DFT results

r2SCAN+rVV10 run on amorphous HfO2 with 6.7 OH per nm², carrying the product of Mo(cht)(CO)3 → Mo(cht)(CO)2* + CO, reaction Mo(cht)(CO)2* + H2 → Mo(cht)(CO)(H2)* + CO (with further changes of bonds), 1.19 nm² cell (remark: not checked against measurements; one patch of a glass that a learned potential made; other bonds change too; the precursor's own reaction is doubtful; the reference surface relaxed to a lower form; the surface rearranged as it relaxed) finished: reaction energy from the separated reactants to the separated products = 1.54 eV, energy of desorption of the volatile product = 0.04 eV